AM05 run on HfO6Sr2Zr (space group P4/mmm), in the unit cell of Sr2HfTiO6 (remark: doubtful) finished: harmonic average of the effective mass of holes over crystal directions = 1.162 m_0
DFT-PBEsol run on SnGa4Se7 (space group Pc), -0.5% uniaxial strain along [001] (remark: doubtful) finished: harmonic average of the effective mass of holes over crystal directions = 1.430 m_0
DFT-PBE run on GeSnI4, sheet, +0.75% biaxial strain in its plane (remark: doubtful) finished: harmonic average of the effective mass of holes over crystal directions = 1.147 m_0
GLLB-SC run on AlNaTe2 (space group I4/mcm) (remark: doubtful) finished: harmonic average of the effective mass of holes over crystal directions = 0.529 m_0
rev-vdW-DF2 run on RuO4 (space group C2/c) (remark: doubtful) finished: harmonic average of the effective mass of holes over crystal directions = 4.449 m_0
r2SCAN+D3(BJ) run on MoSeS (molybdenum sulfide selenide) (space group C2/m), -1% (100) biaxial strain finished: harmonic average of the effective mass of holes over crystal directions = 0.894 m_0, ΔE vs. the undeformed cell = 3.329 meV atom⁻¹, ⟨σ∥⟩ (tension positive) = -2.643 GPa
GFN1-xTB (tight binding) run on W2Mo2SSe7 (space group P3m1), -1.5% biaxial strain in the (0001) plane, other dimensions held finished: harmonic average of the effective mass of holes over crystal directions = 1.307 m_0, ΔE vs. the undeformed cell = 5.022 meV atom⁻¹, ⟨σ∥⟩ (tension positive) = -2.899 GPa
GLLB-SC run on vacancy-ordered double perovskite cesium tellurium chloride, -2% (001) biaxial strain (remark: doubtful) finished: harmonic average of the effective mass of holes over crystal directions = 2.183 m_0
DFT-PBE run on cubic strontium nickel tungstate, pressurized to 2 GPa (remark: doubtful) finished: harmonic average of the effective mass of holes over crystal directions = 0.708 m_0
DFT-PBEsol run on PbAl2ZrO6 (space group R32) finished: harmonic average of the effective mass of holes over crystal directions = 1.236 m_0
GFN1-xTB (tight binding) run on C8Si7Sn (space group P3m1), [11-20]–[0001] shear strain: +2.25% finished: harmonic average of the effective mass of holes over crystal directions = 1.230 m_0, ΔE vs. the undeformed cell = 1.792 meV atom⁻¹, shearing stress (τ) = 2.215 GPa
PBE+D3(BJ) run on HfS6SnZr (space group P3m1), +1% (0001) biaxial strain finished: harmonic average of the effective mass of holes over crystal directions = 0.686 m_0, ΔE vs. the undeformed cell = 1.957 meV atom⁻¹, ⟨σ∥⟩ (tension positive) = 1.521 GPa
DFT (LDA) run on InSnBr3 (space group Pnma) finished: harmonic average of the effective mass of holes over crystal directions = 0.690 m_0
r2SCAN+D3(BJ) run on SiBr4 (space group P21/c), +0.75% uniaxial strain along [001] finished: harmonic average of the effective mass of holes over crystal directions = 2.410 m_0
DFT-PBEsol run on Y2Zr2O7 (space group Fd-3m), -0.8% biaxial strain in the (001) plane (remark: doubtful) finished: harmonic average of the effective mass of holes over crystal directions = 0.823 m_0
PBE+D3(BJ) run on AsBInN (space group P-6m2) (remark: doubtful) finished: harmonic average of the effective mass of holes over crystal directions = 0.231 m_0
mBJ run on GeO8Sn3 (space group Pmmm), [001]–[010] shear strain: +0.75% finished: harmonic average of the effective mass of holes over crystal directions = 2.124 m_0
SCAN run on CO8Si2Sn (space group P-4m2) (remark: doubtful) finished: harmonic average of the effective mass of holes over crystal directions = 2.132 m_0
DFT-r2SCAN run on Ti2SiO6 (space group C2), -1% uniaxial strain along [001] (remark: doubtful) finished: harmonic average of the effective mass of holes over crystal directions = 2.232 m_0
PBEsol+U run on MoO6W, 2D slab, uniaxial ε = +1.5% along the shortest lattice translation finished: harmonic average of the effective mass of holes over crystal directions = 1.191 m_0
PBE+D3 run on AlBN2 (space group P-6m2), pressurized to 2 GPa finished: harmonic average of the effective mass of holes over crystal directions = 1.861 m_0
TPSS run on HfZrO4 (space group P21/m), -1.5% biaxial strain in the (010) plane (remark: doubtful: the differences between the cells may be largely numerical noise or rounding) finished: harmonic average of the effective mass of holes over crystal directions = 1.647 m_0
optB86b-vdW run on SbPbBiO6 (space group P312) finished: harmonic average of the effective mass of holes over crystal directions = 0.706 m_0
DFT-PBE run on HgTe3Zn2 (space group Imm2) (remark: doubtful: the gap is so narrow that the bands may be inverted) finished: harmonic average of the effective mass of holes over crystal directions = 0.074 m_0
DFT-PBE run on Li3PS3Se (space group Aem2) finished: harmonic average of the effective mass of holes over crystal directions = 1.255 m_0, E − E(Cm ordering) = 0.873 meV atom⁻¹
DFT-PBE run on InO7Si2Y (space group C2), uniaxial strain ε = -2% along [001] finished: harmonic average of the effective mass of holes over crystal directions = 2.381 m_0, ΔE vs. the undeformed cell = 2.058 meV atom⁻¹, tension-positive uniaxial stress = -2.397 GPa
DFT-r2SCAN run on GaIn3P4 (space group R3m), uniaxial strain ε = +3% along [0001] finished: harmonic average of the effective mass of holes over crystal directions = 0.181 m_0
BLYP+D3(BJ) run on 15R-silicon carbide, -0.5% (0001) biaxial strain finished: harmonic average of the effective mass of holes over crystal directions = 0.760 m_0 [lab value: unstrained SiC (6H, P63mc): hole mass 1 m_e (single overall value)]
DFT-PBEsol run on Br3CuNa2 (space group P-3m1) finished: harmonic average of the effective mass of holes over crystal directions = 1.866 m_0
DFT-r2SCAN run on HISe2Y2 (space group Pmm2) finished: harmonic average of the effective mass of holes over crystal directions = 1.264 m_0
DFT-r2SCAN run on HgMgTe3Zn (space group Imm2), +2% equibiaxial strain in (001), other strain components zero finished: harmonic average of the effective mass of holes over crystal directions = 0.238 m_0, ΔE vs. the undeformed cell = 7.094 meV atom⁻¹, ⟨σ∥⟩ (tension positive) = 1.677 GPa
DFT-PBE run on Li2NbO6Ta (space group R-3), +2% (0001) biaxial strain (remark: doubtful) finished: harmonic average of the effective mass of holes over crystal directions = 1.854 m_0